DFT results

a freestanding (101)-oriented tetragonal ZrO2 (P42/nmc) thin film with a thickness of 5 cation layers (planes indexed in a 3.6 Å × 3.6 Å × 5.2 Å cell, peroxide-type O adatom coverage of 1 per 45 Å² cell on each face) was studied in r²SCAN+rVV10 (remark: not checked against measurements), where its mean bond length of peroxide O bound to 2 cations (at the surface) equals 2.26 Å and its mean Bader charge of peroxide O bound to 2 cations (at the surface) equals -0.75 e.